DFT results

| Compound | Case | Method | Remark | Result |
|---|---|---|---|---|
| substrate-free Hf0.5Zr0.5O2 film 6 cation layers thick, cut parallel to the (100) plane of the monoclinic P21/c crystal | Hf and Zr in alternate planes, with 2 × (O replaced by 2 F) on each face per 27 Å² cell | r²SCAN+rVV10 | not checked against measurements | effective coordination number in cation layer 1 from the surface, averaged over both faces 6.8; effective coordination number in cation layer 2 from the surface, averaged over both faces 6.7; effective coordination number in cation layer 3 from the surface, averaged over both faces 6.7 |
| 5-cation-layer free-standing (111) slab of cubic P-43m HfO2 | with 2 × (O replaced by NH) on each face per 44 Å² cell | r²SCAN+rVV10 | not checked against measurements; the film left that phase as it relaxed, and what it became depends on the search; sensitive to the arrangement of H | effective coordination number in cation layer 1, counted from the surface with the higher vacuum level 5.8; effective coordination number in cation layer 2, counted from the surface with the higher vacuum level 6.7; effective coordination number in cation layer 3, counted from the surface with the higher vacuum level 6.7; effective coordination number in cation layer 4, counted from the surface with the higher vacuum level 6.7; effective coordination number in cation layer 5, counted from the surface with the higher vacuum level 5.8 |